Q: What does r2SCAN+rVV10 give for the etch step (*N)3Si(NH2) + HF(g) + HF(g) → (*N)2SiF(NH2) + *NH + HF(g) (HF breaking the Si-N back bond, with a second HF as the proton's relay) on β-Si₃N₄(101̄0) slab capped with 4.5 NH₂/nm² and 4.5 NH/nm² (A_cell = 1.32 nm²) (remark: the saddle covers only a later part of the step; charges from the smooth valence density)?
A: The partial charge (Bader) on the reacting nitrogen at the transition state is -2.05 e and the partial charge (Bader) on the reacting silicon at the transition state is 3.03 e.

Q: What does r2SCAN+rVV10 give for the reaction Mo(NMe2)4 → Mo(NMe2)3* + NMe2* (Mo(NMe2)4 = tetrakis(dimethylamido)molybdenum) at a full inhibitor layer of acetic acid (bound by AcOH → C2H3O* + O* + ½ H2; 3.9 per nm²) on bare Mo(110) slab (in-plane cell area 1.54 nm²) (remark: the inhibitors move aside, over an unknown barrier)?
A: The Bader net atomic charge of the reacting N at the saddle point is -1.19 e.

Q: What does r2SCAN+rVV10 give for the reaction [C7H18NO2Si]* + Ru(tmm)(CO)3 → [C7H18NO2Si]Ru(tmm)(CO)2* + CO (Ru(tmm)(CO)3 = tricarbonyl(trimethylenemethane)ruthenium) at a full inhibitor layer of (3-aminopropyl)triethoxysilane (bound by APTES + H* → SiC7H18NO2* + C2H6O; 1.4 per nm²), less one molecule per cell, on a-SiO₂ slab with 4.1 surface OH per nm² (in-plane cell area 1.45 nm²) (remark: an unconfirmed saddle; one patch of a glass that a learned potential made; the slab has a lower form)?
A: The Bader net atomic charge of the reacting N at the saddle point is -1.07 e, the Bader net atomic charge of the reacting Ru at the saddle point is 0.89 e and the Bader net atomic charge of the reacting C at the saddle point is 1.08 e.

Task: estimate the r2SCAN+rVV10 result for the reaction C5H7O2* + NH3 → Hacac + NH2* at a full inhibitor layer of acetylacetone (enol) (bound by Hacac → C5H7O2* + ½ H2; 2.5 per nm²) on bare Ru(0001) (1.57 nm² cell).
Answer: Bader net atomic charge of the reacting N at the saddle point -1.11 e and Bader net atomic charge of the reacting H at the saddle point 0.31 e

Task: estimate the r2SCAN+rVV10 result for the reaction C2H5* + H* → C2H6(g) (recombinative desorption) at two bonded surface atoms (Ga-C2H5 and N-H) on otherwise clean GaN(11-20) (1.14 nm² cell).
Answer: Bader net atomic charge on the reacting N atom, transition state -1.59 e, Bader net atomic charge on the reacting Ga atom, transition state 1.62 e, Bader net atomic charge on the reacting H atom, transition state 0.35 e and Bader net atomic charge on the reacting C atom, transition state -0.41 e

Q: What does r2SCAN+rVV10 give for the reaction aniline → NHPh* + H* (dissociative adsorption) on uncovered Co(0001) surface (in-plane supercell area 0.84 nm²)?
A: The Bader net atomic charge on the reacting N atom, transition state is -1.11 e and the Bader net atomic charge on the reacting H atom, transition state is -0.02 e.

Task: estimate the r2SCAN+rVV10 result for the reaction aniline → NHPh* + H* (by N-H scission) on bare Cu(111) slab (in-plane cell area 0.88 nm²).
Answer: Bader net atomic charge of the reacting N at the saddle point -1.12 e and Bader net atomic charge of the reacting H at the saddle point -0.03 e